DFT results

formula & space group & theory & remark & energy of formation [eV per atom] \\
\hline
InGa$_{5}$PAs$_{5}$ & Cm & r2SCAN meta-GGA & doubtful: it includes the strain energy of another functional's geometry & -0.42 \\